Calculated properties

[DFT-PBEsol] WO3 (P2_12_12_1), niobium-for-tungsten substitution, sublattice concentration 1/8 (remark: doubtful): computed maximum gap around the Fermi energy = 1.273 eV [lab value: undoped WO3 (P21/c): band gap 2.7 eV]
[DD-r2SCANH] NbSeI3 (C2/c): computed maximum gap around the Fermi energy = 1.613 eV, computed HOMO-LUMO gap = 1.613 eV
[GW (G₀W₀@r2SCAN)] HfTi3Si2C6 (P3m1), zirconium-for-hafnium substitution, sublattice concentration 1/4: computed maximum gap around the Fermi energy = 1.153 eV, computed HOMO-LUMO gap = 1.153 eV
[DFT-HSE06] Ba4NiO6 (R-3c), neutral O vacancy, 44-atom cell: computed maximum gap around the Fermi energy = 2.550 eV, computed HOMO-LUMO gap = 2.550 eV, cell spin magnetic moment = 2 μ_B, maximum local spin moment = 0.894 μ_B
[DFT-HSE06] B4PAs2Sb (Cm): computed maximum gap around the Fermi energy = 1.389 eV, computed HOMO-LUMO gap = 1.389 eV
[GW (G₀W₀@r2SCAN)] akimotoite (MgSiO3) (R-3): computed maximum gap around the Fermi energy = 9.285 eV, computed HOMO-LUMO gap = 9.285 eV [lab value: MgSiO3 (enstatite, Pbca): band gap 8.8 eV (300 K, normal-incidence specular reflectance)]
[r2SCAN+rVV10+SOC] Sc2AlN3 (Pmmn), indium-for-scandium substitution (site 2 of 2), sublattice concentration 1/16: computed maximum gap around the Fermi energy = 0.976 eV, computed HOMO-LUMO gap = 0.976 eV
[RS-DDH] ScAlN2 (Pmc2_1), neutral aluminum vacancy, supercell of 32 atoms (remark: doubtful): computed maximum gap around the Fermi energy = 1.607 eV
[HISS] HfSn3Se8 (P-1), phosphorus-for-selenium substitution (site 1 of 4), sublattice concentration 1/16: computed maximum gap around the Fermi energy = 0.280 eV, computed HOMO-LUMO gap = 0.280 eV, cell spin magnetic moment = 1 μ_B, maximum local spin moment = 0.432 μ_B
[DD-RSH-CAM] LiMnPO4 (Cmcm), Al substituting for Mn, 1 in 4 (remark: not the ground state; doubtful: the moment doesn't fit the electron count, so bands are partly filled on this k-mesh): computed maximum gap around the Fermi energy = 5.831 eV, computed HOMO-LUMO gap = 0.000 eV, cell spin magnetic moment = 14.5 μ_B, maximum local spin moment = 4.458 μ_B
[DFT-HSE06] Ba2SrCl6 (Immm): computed maximum gap around the Fermi energy = 6.805 eV, computed HOMO-LUMO gap = 6.805 eV
[DFT-HSE06] CsHPtF6 (C2), iron-for-platinum substitution, sublattice concentration 1/4 (remark: doubtful): computed maximum gap around the Fermi energy = 1.517 eV
[DFT-r2SCAN] Cd5S2Se3 (I-4m2), neutral cadmium vacancy (next to 4 Se), supercell of 30 atoms: computed maximum gap around the Fermi energy = 1.272 eV, computed HOMO-LUMO gap = 0.000 eV
[SCAN] Te4O9 (R-3): computed maximum gap around the Fermi energy = 2.718 eV, computed HOMO-LUMO gap = 2.718 eV
[DFT-HSE06] FrSbO3 (P-1): computed maximum gap around the Fermi energy = 3.894 eV, computed HOMO-LUMO gap = 3.894 eV
[DFT-r2SCAN] FrAuCl3 (I4/mmm), zinc-for-gold substitution (4-fold site), sublattice concentration 1/8: computed maximum gap around the Fermi energy = 1.629 eV, computed HOMO-LUMO gap = 0.000 eV